DFT results

formula & symmetry & system & functional & remark & result \\
\hline
Ti2VAu & P42/mmc & W substituting for Ti, 1 in 16 & DFT-r2SCAN & - & D(E) averaged from about 0.4 eV below to about 0.4 eV above E_F 0.991 states/eV per atom \\
HgTl2SnI4 & C2/m & (010) surface, 4.6 Å film & DFT-r2SCAN & - & E_vac − E_CBM 3.15 eV \\
Cd5HgSe4Te2 & P3m1 & neutral Te monovacancy (next to 4 Cd), 36-atom cell, from the pure elements & DFT-r2SCAN & - & formation enthalpy 2.54 eV \\
Al4ZrTiO10 & Amm2 & neutral Al monovacancy (site 1 of 2), 48-atom cell, from the pure elements & DFT (LDA) & doubtful: it includes the strain energy of another functional's geometry & formation enthalpy 13.35 eV \\
TiCrC & P-62m & C-site Ge (9-fold site), 1 in 9 & DFT-r2SCAN & - & D(E) averaged from about 0.4 eV below to about 0.4 eV above E_F 0.418 states/eV per atom; spin polarization P close to the Fermi level -49.87 %; net magnetic moment of the simulation cell (spin only) 10.54 μB; maximum spin magnetic moment on a single atom 1.539 μB \\
Mg3IrCu2 & P-3m1 & - & r2SCAN+rVV10 & - & D(E) averaged from about 0.4 eV below to about 0.4 eV above E_F 0.321 states/eV per atom \\
Zr2RuPtGe2 & Pmc21 & - & DFT-PBEsol & - & average volume per atom 16.6 A^3/atom \\
TiMoSeTe3 & P3m1 & neutral Ti monovacancy (site 2 of 2), 36-atom cell, from the pure elements & r2SCAN+rVV10 & - & formation enthalpy 3.51 eV \\